quartz (SiO2) (No. 154), copper incorporated on the silicon sublattice, charge-state-specific ground-state geometry / HSE06 (remark: the supercell may bias an open shell's anisotropy; not checked against measurements) / shift of the defect formation energy on -1.5% hydrostatic volume change, q = -2, Fermi level pinned at the valence band maximum: 38 meV / shift of the defect formation energy on +1.5% hydrostatic volume change, q = -2, Fermi level pinned at the valence band maximum: -40 meV / ΔE_form (-2% biaxial strain, (001) plane, q = -2, EF at VBM): 112 meV / ΔE_form (+2% biaxial strain, (001) plane, q = -2, EF at VBM): -138 meV / formation enthalpy change of the defect in charge state -2 with uniaxial loading along [100] to -1% strain, preferred orientation, Fermi energy at the valence-band edge: 7 meV / formation enthalpy change of the defect in charge state -2 with uniaxial loading along [100] to +1% strain, preferred orientation, Fermi energy at the valence-band edge: -66 meV
m-HfO2, boron at an interstitial site, charge state -1, C1 symmetry / PBEsol at r2SCAN's lattice / length of the defect's B-O bond: 1.409 Å
2H-AlN, carbon incorporated on the nitrogen sublattice, spin-1 center in the +1 charge state, symmetry close to C1 / HSE06 (remark: such values missed their lab check; not corrected for spin contamination; values under 150 MHz may be the supercell's) / DSS: 15548 MHz / absolute value of the rhombic ZFS parameter E (spin-spin part): 76 MHz
adsorbed RuO4 on a fluorinated α-Al2O3 (0001) surface carrying 15.3 bridging F atoms per nm², coverage 0.73 × 10¹⁴ cm⁻², molecular state / HSE06-D3//r2SCAN+rVV10 (remark: not checked against measurements) / electronic adsorption energy ΔE_ads, exothermic negative: -0.39 eV
amorphous In-Ga-Zn oxide (In:Ga:Zn = 2:1:1), In atom (bonded to 5 O; 3.51 Å from the defect) at interstitial H (charge -1; as H on metal; nearest metals In at 1.8 Å, In at 1.9 Å, Ga at 2.8 Å, In at 3.4 Å and Ga at 3.5 Å) / LAK on r2SCAN geometries (remark: such values missed their lab check, which had only other elements; a learned potential made the glass; usually not the lowest form at this charge) / ¹¹⁵In NQCC (C_Q): -284 MHz
monoclinic ZrO2 (P21/c), As on O's site, on the 4e site with 3 Zr + 1 O neighbours at a mean 2.21 Å / HSE06 (remark: the host's gap may be too narrow; not checked against measurements) / trap level Et − Ev (+/3+): 2.82 eV / trap depth Ec − Et (+/3+): 2.45 eV / trap level Et − Ev (-/+): 3.57 eV / trap depth Ec − Et (-/+): 1.70 eV
NiSi (No. 62), randomly distributed C interstitials, defect-to-lattice-site ratio 3.1:100, initialized at the site selected by a machine-learned force field / PBEsol (remark: the interstitials may not be on their most stable site; many defects may have changed form on relaxing) / density ρ: 6.02 g/cm3 / ΔV/V0 vs. the defect-free crystal with equal site count (uncertainty ≥ 0.5 percentage points): 2.0 %
reaction Mo(CH2CHCH2)Cp(CO)2* + O* → Mo(cyclo[CCHCHCHCH])(CH2CHCH2)(CO)2* + OH* on Mo(111) / r2SCAN+rVV10//rev-vdW-DF2 (remark: this method puts whole depositions too far uphill) / reaction energy E_rxn, non-interacting separate adsorbates: -0.48 eV
diamond cubic Si, vanadium at a substitutional site, net spin moment: 1 μB for charge 0, 2 μB for charge -1 / HSE06 (remark: the spin is unsure) / mass-weighted displacement ΔQ between charge states 0 and -1: 0.66 amu^½ Å / max. atomic displacement, 0/-1: 0.03 Å
Ga vacancy with 3 added H near the amorphous Al2O3/amorphous InGaZnO4 interface, d_int = 0.4 Å (in a-InGaZnO4, from interface #1) / TASK (remark: one site in one model; one charge is only metastable; the same calculation in HSE06 missed its lab check) / E(+1/0) − EV, with EV of amorphous InGaZnO4: -0.32 eV
B-doped wurtzite Al0.67Sc0.33N with B on 8.33% of cation sites, film orientation (0001), +3% biaxial strain, Al28Sc16B4N48 simulation cell, one quasi-random structure / r2SCAN (remark: the same calculation in r2SCAN+rVV10 missed its lab check; functionals disagree widely) / thickness-mode electromechanical coupling coefficient kt²: 30.0 %
gaseous tetramethylethylenediamine (tmeda), C atom (bonded to 2 H, N and C; one of 2 alike), single molecule in vacuum / RPBE ΔSCF on r2SCAN+rVV10 geometries / vacuum-referenced C 1s core-level binding energy calibrated against one experimental peak: 290.92 eV / shift in C 1s core ionisation energy relative to carbon attached to 4 H in CH4 gas: 0.08 eV
Ge(100)-(2×1), with one H on each dimer atom, reaction Ge-H* + InMe3 → Ge-InMe2* + CH4 (ligand exchange on a hydrogen-ended surface), 1.28 nm² cell / transition-state theory on rev-vdW-DF2//r2SCAN+rVV10 (remark: not checked against measurements) / log10 r (r in s⁻¹ per free site), from the gas phase at 1 Torr and 100 °C: -4.7 / log10 r (r in s⁻¹ per free site), from the gas phase at 1 Torr and 200 °C: -3.7 / log10 r (r in s⁻¹ per free site), from the gas phase at 1 Torr and 300 °C: -3.0 / log10 r (r in s⁻¹ per free site), from the gas phase at 1 Torr and 400 °C: -2.5 / log10(k/s⁻¹) from the adsorbed state at 100 °C: 2.3 / log10(k/s⁻¹) from the adsorbed state at 200 °C: 4.4
2×1 reconstruction of the Si0.5Ge0.5 (100) surface terminated with one hydrogen per dimerized atom, reaction Si-H* + PH3 → Si-PH2* + H2, 1.22 nm² surface unit cell, gas-phase pressure of 10 Pa / transition-state theory on ωB97M-V//r2SCAN+rVV10 (remark: r2SCAN+rVV10 missed its lab check on sticking probabilities; one random arrangement of the alloy; with estimated vibrations) / log10 k_fwd (k_fwd in s⁻¹, adsorbed reactant) at 250 °C: -13.1
stepwise complex formation equilibrium [SnF4(H2O)2] + F⁻ ⇌ [SnF5(H2O)]⁻ + H2O in aqueous medium / r2SCAN-D4/SMD//B3LYP-D4 with 12 explicit outer waters (remark: the same calculation in ωB97M-V/SMD missed its lab check; the method's mean absolute error on like measurements is 1.9 log units) / base-10 logarithm of the binding constant K at 25 °C: 3.4
2H-MoSe2 (P63/mmc) with Nb on 2% of the Mo sites (3.2×10²⁰ cm⁻³), bulk layered crystal, periodic array of neutral dopants, at the undoped r2SCAN+rVV10 lattice, no spin-orbit coupling / LAK on r2SCAN+rVV10 geometries (remark: not checked against measurements) / energy of the conduction valley at 0.25 of the way from K to H relative to the band edge (undoped host): 0.172 eV / change on doping in the energy of the conduction valley at 0.25 of the way from K to H relative to the band edge: 0.005 eV / depth of the valence valley at K below the valence band edge (undoped host): 0.315 eV / change on doping in the depth of the valence valley at K below the valence band edge: -0.030 eV
dangling bond on a Ga atom back-bonded to two As and one O, near the interface between Al2O3 and In0.5Ga0.5As(001) terminated by cations, 0.5 Å into the In0.5Ga0.5As from interface 1, the upper cation-terminated (001) face of In0.5Ga0.5As against Al2O3, total charge +1, reaction: Ga-H + H in a bond of the channel → bare Ga + H2 / r2SCAN + transition-state theory with a kT/h prefactor (remark: one path at one site in one model; the bonds that change differ from those named; the reactants have a lower arrangement; not checked against measurements) / log10 of the ZPE-corrected forward rate constant in s⁻¹ at 125 °C: 4.0 / log10 of the ZPE-corrected forward rate constant in s⁻¹ at 400 °C: 7.9
thermal ALD of MoSi2 on Si-terminated tetragonal MoSi2(112) from MoH2Cp2, then SiH3N(CH3)2, doses: 10 Pa for 2 s then 100 Pa for 10 s, with 5 s purges / a mean-field microkinetic model on rev-vdW-DF2 (worse than guessing on published processes) (remark: this model missed its lab check; growth from the precursor alone may be false; the model has no sink for the precursor's carbon, so any that stays limits growth; saturation is unsure, as dense layers rebuild the surface; no growth of MoSi2, with solid SiC favoured; that may be false, as this functional puts deposition too far uphill) / net Mo gain per ALD cycle at a substrate temperature of 400 °C: 0.00 atoms/nm² / net Si gain per ALD cycle at a substrate temperature of 400 °C: 0.00 atoms/nm²
the reaction BCl* → B* + Cl* on W(110) / RPBE//rev-vdW-DF2 (remark: not checked against measurements) / reaction energy E_rxn, non-interacting separate adsorbates: -0.29 eV
4H-SiC (P63mc), As on Si's site next to interstitial O, 4H polytype, charge +1, C1 symmetry / HSE06 at r2SCAN's lattice / length of the defect's O-C bond: 1.371 Å
clean copper (111) surface, thiophene adsorbed, cell footprint 0.88 nm² / r2SCAN+rVV10 / shortest S–Cu distance between the molecule and the surface (S in the molecule, Cu in the surface): 2.48 Å / net Bader charge of the adsorbed molecule: 0.05 e
gas-phase reaction MgCl(SH) → MgCl + SH / PBE0-D3(BJ) (remark: not checked against measurements) / bond dissociation enthalpy at 298 K: 334.3 kJ mol⁻¹ / entropy of reaction at 298 K and 1 bar: 128 J/(mol K)
the reaction cyclo[CH(SiCl)CHCHCHCH]* → cyclo[CH(Si)CHCHCHCH]* + Cl* on Si-terminated PtSi(011) (axes b < a < c) / harmonic transition-state theory on rev-vdW-DF2 (remark: this method missed its lab check on barriers; only an estimate, as no saddle converged) / log10 of the rate constant of the forward reaction in s⁻¹ at 200 °C: 7.8 / log10 of the rate constant of the forward reaction in s⁻¹ at 300 °C: 8.6 / log10 of the rate constant of the forward reaction in s⁻¹ at 400 °C: 9.2 / log10 of the reverse rate constant in s⁻¹ at 300 °C, per site at unit coverages: 6.7
amorphous HfO2/monolayer WSe2 stack, O atom (bonded to 1 H at 0.97 Å and 1 Hf at 1.92 Å with an angle of 131°; 1.2 Å into the amorphous HfO2 from the interface) in a stack / HSE06 on HSE06+D3(BJ) geometries (remark: one small model of the interface) / ground-state IAO charge of O: -0.76 e